DFT results

According to HSE06 hybrid DFT, Ga2AlBP3Sb (space group P3m1) (-0.75% biaxial strain in the (0001) plane) has a calculated bandgap of 0.0 eV.
At the RS-DDH level, C4H5N3O2 (space group P1) (at 1.5 GPa) shows a calculated minimum vertical band gap of 4.456 eV.